When indium monosulfide (InS) [No. 58] is calculated with strained cells' stresses (r2SCAN), the longitudinal elastic constant supplied to AMSET is 53 GPa.